Computed values

## BeCd3SeTe3 (No. 38)
AM05+U results
mh* (harmonic average over directions): 0.206 m0